According to SevenNet-l3i5 (machine-learned potential), CoTl3 (space group No. 136) has an elastic tensor component C11 of 31.49 GPa, an elastic tensor component C12 of 46.06 GPa, an elastic tensor component C13 of 31.28 GPa, an elastic tensor component C33 of 45.28 GPa and an elastic tensor component C44 of 5.50 GPa.